Q: What does r2SCAN give for a neutral selenium-on-tin antisite (next to 4 Se) in ZrSnSe$_{2}$S$_{2}$ in #81 (24 atoms/cell)?
A: The calculated largest E$_{g}$ near the Fermi energy is 1.111 eV and the calculated highest occupied to lowest unoccupied eigenvalue gap is 1.111 eV.

Q: What does HSE06 give for a neutral vacant platinum site in K$_{2}$PtAs$_{2}$ in #15 (30 atoms/cell)?
A: The calculated largest E$_{g}$ near the Fermi energy is 1.493 eV and the calculated highest occupied to lowest unoccupied eigenvalue gap is 1.493 eV.

Measurements on undoped BaTiO3 (P4mm) find a band gap of 3.23 eV.
Q: What does HSE06 give for a zirconium atom occupying a titanium lattice site in tetragonal perovskite barium metatitanate (1-in-8 replacement)?
A: The calculated largest E$_{g}$ near the Fermi energy is 3.470 eV and the calculated highest occupied to lowest unoccupied eigenvalue gap is 3.470 eV.

Task: estimate the r2SCAN result for B substituting for Si in Zn3Si3WO12 in R3 (1 in 6) (remark: doubtful).
Answer: calculated largest E$_{g}$ near the Fermi energy 2.444 eV

Q: What does DD-PBE0 give for O substituting for C (5-fold site) in Mg2C3 in Pnnm (8.33% O)?
A: The calculated largest E$_{g}$ near the Fermi energy is 2.650 eV and the calculated highest occupied to lowest unoccupied eigenvalue gap is 2.650 eV.

As measured, undoped MgSiO3 (enstatite, Pbca) has a band gap of 8.8 eV (300 K, normal-incidence specular reflectance).
Task: estimate the SCAN result for a bismuth atom occupying a silicon lattice site in magnesium metasilicate post-perovskite in #63 (25% Bi doping).
Answer: calculated largest E$_{g}$ near the Fermi energy 3.046 eV and calculated highest occupied to lowest unoccupied eigenvalue gap 0.981 eV

Q: What does PBEsol give for Pb substituting for Ag (3-fold site) in Ag2VAsO6 in P-1 (1 in 8)?
A: The calculated largest E$_{g}$ near the Fermi energy is 1.190 eV and the calculated highest occupied to lowest unoccupied eigenvalue gap is 0.000 eV.

Task: estimate the HSE06 result for BaSrHgSn in #216.
Answer: calculated largest E$_{g}$ near the Fermi energy 0.471 eV and calculated highest occupied to lowest unoccupied eigenvalue gap 0.471 eV

Q: What does HSE06 give for a neutral vacant cadmium site (site 2 of 3) in Cd$_{7}$HgS$_{2}$Se$_{6}$ in #156 (32 atoms/cell) (remark: doubtful: the moment doesn't fit the electron count, so bands are partly filled on this k-mesh)?
A: The calculated largest E$_{g}$ near the Fermi energy is 1.169 eV, the calculated highest occupied to lowest unoccupied eigenvalue gap is 0.000 eV, the total spin magnetic moment of the cell is 1 Bohr magnetons and the highest spin moment of any atom is 0.249 Bohr magnetons.

Task: estimate the HSE06 result for a neutral In-on-Al antisite (site 2 of 3) in ScInAl6N8 in C2/m (32-atom cell).
Answer: calculated largest E$_{g}$ near the Fermi energy 3.356 eV and calculated highest occupied to lowest unoccupied eigenvalue gap 3.356 eV

Task: estimate the DD-PBE0 result for a neutral vacant oxygen site (site 1 of 2) in K$_{4}$RhO$_{5}$ in #79 (30 atoms/cell).
Answer: calculated largest E$_{g}$ near the Fermi energy 2.454 eV, calculated highest occupied to lowest unoccupied eigenvalue gap 2.454 eV, total spin magnetic moment of the cell 9 Bohr magnetons and highest spin moment of any atom 1.582 Bohr magnetons

Task: estimate the B3LYP result for a cadmium atom occupying a mercury lattice site in AgHg$_{2}$GaTe$_{4}$ in #121 (1-in-8 replacement).
Answer: calculated largest E$_{g}$ near the Fermi energy 0.802 eV and calculated highest occupied to lowest unoccupied eigenvalue gap 0.802 eV